Calculated properties

Calculations on K2Hg3Ta2S8 (potassium mercury tantalum sulfide) [C2, monoclinic] with r2SCAN+rVV10 yield a calculated band gap of 1.6 eV.
Calculations on C14H8ClCuN4 [P2/c] with r2SCAN+rVV10 yield an electron band mass of 5.30 m₀.
Calculations on CsNiSe2O8 [R-3, rhombohedral] with r2SCAN+U shifted to the HSE06 gap yield a refractive index in the long-wavelength limit of 1.91, an ε_inf of 3.64, a 589 nm refractive index of 2.09, a long-wavelength Δn of 0.233, a birefringence value (Δn) at λ = 589 nm of 0.421 and an energy at which direct absorption first reaches 1 per micrometre of 2.33 eV.
Calculations on Li2BiNpSe4 (lithium bismuth neptunium selenide) [P2/m, monoclinic] with HSE06 hybrid DFT yield a calculated minimum direct band gap of 1.45 eV.